Computed values

CoBiO3 (Pm-3m) by r2SCAN -> net moment 0.00 μB/atom
ordered Al2.5Ga1.5N3Sb (Cm) by PET-OMAD-S (machine-learned potential) -> shear modulus (Hill average) 56.93 GPa, Young's modulus (Hill average) 146.1 GPa, Poisson's ratio (Hill average) 0.283, longitudinal speed of sound in a polycrystal 6.190 km/s, transverse speed of sound in a polycrystal 3.406 km/s, elastic Debye temperature 466.7 K
Mo2Co5Ni (Amm2) by PBEsol -> density 10.17 g/cm³, mean distance to the nearest neighbour 2.464 Å, lattice constant a 4.040 Å, lattice constant b 5.064 Å, lattice constant c 8.700 Å, mean distance from the Ni site to its 12 nearest neighbours 2.504 Å
K5CuAs2 (R-3m) by PET-OMat-S (machine-learned potential) -> elastic constant C11 32.45 GPa, elastic constant C12 14.81 GPa, elastic constant C13 4.10 GPa, elastic constant C33 41.55 GPa, elastic constant C44 -1.49 GPa
wurtzite GaP (P63mc) by HSE06 -> mean electron mass 0.19 m_e; vs experimental value: GaP (F-43m): electron mass = 0.25 m_e (n-type, cyclotron mass, B along [100], pulsed-field cyclotron resonance)
SrCoCu4 (P-6m2) by r2SCAN -> energy of formation 0.08 eV/atom
C9H5N (P-1), pressurized to 0.5 GPa by r²SCAN+D3(BJ) (remark: without LO-TO splitting) -> top optical phonon 3217 cm-1
ordered Hg0.8Cd0.2S0.6Se0.4 (R3m) by HSE06 -> density of states within about 0.2 eV of the Fermi level 0.285 states/eV per atom
Mn3Co2Ni7 (Pmmm) by LAK -> density of states within about 0.4 eV of the Fermi level 0.499 states/eV per atom, spin polarisation near the Fermi level -46.36 %, largest spin moment on one atom 3.551 μB
NiGe (P213) by MACE-MPA-0 (machine-learned potential) -> energy of formation -0.19 eV/atom
HCoOCl (P63mc), up-down-up-down spin configuration by PBEsol+SOC -> net moment 0.00 μB/atom
Y2AsPO6 (R3m), lattice fixed to that of Sc2AsPO6 by PBEsol -> calculated band gap 3.61 eV
AlN (Fm-3m), -2% uniaxial deformation along [110] by HSE06 -> density 4.215 g/cm³, mean distance to the nearest neighbour 1.993 Å, shortest distance from N to its first shell of neighbours 1.993 Å, longest distance from N to its first shell of neighbours 2.033 Å, mean transverse strain 0.321 %; vs experimental value: unstrained AlN (wurtzite, P63mc): density = 3.3 g/cm³ (298 K)
Rb2CaPbBr6 (Fm-3m) by vdW-DF-cx -> calculated smallest direct gap 3.730 eV
Cd5MnPt6 (Immm) by r²SCAN+rVV10 (remark: doubtful: it includes the strain energy of another functional's geometry) -> energy of formation -0.45 eV/atom
Ta2Se5 (C2/c) by r2SCAN -> energy of formation -0.66 eV/atom
RuPdNi2B2 (Fmm2), -1.6% equibiaxial strain in (010) by PBEsol (remark: doubtful: the average over energy may be far from the value at the Fermi level itself, and can even change the other way) -> density of states within about 0.2 eV of the Fermi level 0.445 states/eV per atom
Pt2In (P63/mmc), pressurized to 10 GPa by PET-OMat-S (machine-learned potential) -> volume 16.5 Å³/atom
Ba2PdSe (R-3m) by LDA -> energy of formation -1.24 eV/atom
Li3YBi2 (P-3m1) by HSE06 -> calculated band gap 0.00 eV
CH3Cl3Sn (Pnma), at 6 GPa by r²SCAN+D3(BJ) -> longest distance from C to its first shell of neighbours 1.081 Å, change in volume -24.75 %
ordered Ba0.25Sr0.75PtTe (C2/m), -0.5% uniaxial deformation along [010] by HSE06 -> calculated band gap 0.00 eV
Nb4GaC2As (P-6m2), pressurized to 3 GPa by PBEsol -> density of states within about 0.2 eV of the Fermi level 0.344 states/eV per atom
RuZn (P4/mmm), lattice fixed to that of FeZn by MS-PBEl -> density of states within about 0.2 eV of the Fermi level 1.164 states/eV per atom, mean Fermi velocity 4.451 10⁵ m/s
Fe3Ge2 (R-3m), ↑↑↓ spin order by r2SCAN (remark: doubtful) -> energy relative to the parallel start 293.6 meV per Fe atom
pyrite-type SiN2, +2.4% equibiaxial strain in (001) by PBEsol -> volume 7.6 Å³/atom
Mn3Au5 (Cmmm), pressurized to 6 GPa by SOGGA -> net moment 1.54 μB/atom
Hf2Ni3Si4 (P-3m1) by MACE-MPA-0 (machine-learned potential) -> bulk modulus 140 GPa
SnS2, 2D sheet by rev-vdW-DF2 -> ionization energy 7.19 eV
TiMnIrSn (F-43m) by SCAN -> energy of formation -0.49 eV/atom
Sc4AgNi2Li (R-3m) by PBEsol (remark: without LO-TO splitting) -> top optical phonon 403 cm-1
Ca3STe2 (P-3m1) by AM05 -> bulk modulus 44 GPa